Computed values

## phosphorus-doped oxide (PSG) with 1 P per 8 Si (Si$_{32}$P$_{4}$O$_{74}$ cell), one Ne atom
rev-vdW-DF2 on r²SCAN+rVV10 geometries results
remark: not checked against measurements; the glass is a bond-switching model
dissolution energy at the most favourable site (referenced to the free gas, negative for binding, 5-cell median): -0.10 eV

## an NbOI2-type monolayer of NbOCl2, at +2% strain along the metal-oxygen chain axis with the other axis held, relaxed from a polar start
LDA results
remark: not checked against measurements
computed band gap: 0.79 eV